tetragonal Sn4CGe3 in P-4m2, tetragonal | DFT-HSE06 | E_f 0.4 eV per atom